First-principles data

| Crystal | Space group | System | Theory | Result |
|---|---|---|---|---|
| Mn1 Rh1 Zr2 | - | (110)-oriented film, about 11 Å thick, with Ni for the outermost Mn | GGA-PBEsol | average nearest-neighbour interatomic distance 2.675 angstrom; thickness t measured between outermost atomic centres 9.130 angstrom; first-neighbor distance from a substitutional site to the film's host atoms 2.564 angstrom |
| Mg2 Mn1 Ni3(10-10) surface | P63/mmc | 4.2 Å film | GGA-PBEsol | average nearest-neighbour interatomic distance 2.462 angstrom; slab thickness between the outermost nuclei 2.890 angstrom; shortest nearest-neighbor distance 2.279 angstrom |